crystal	method	remark	segregation energy from the energetically most favorable site in bulk rhodium (negative if exothermic) [eV]
In transport along the Σ11 (113)/[1-10] symmetric tilt grain boundary in face-centred cubic Rh	GGA-PBEsol	the same calculation in r2SCAN missed its lab check	-0.38